Calculated properties

Calculations on a (110)-oriented surface of cubic HfCu in Pm-3m (4.5 Å film) with PBEsol yield a surface energy per unit area of 1.95 J m⁻². Calculations on a (110)-oriented surface of tetragonal MgPb in P4/mmm (7.8 Å film) with LDA yield a density of states within about 0.2 eV of the Fermi energy of 0.529 states/eV per atom.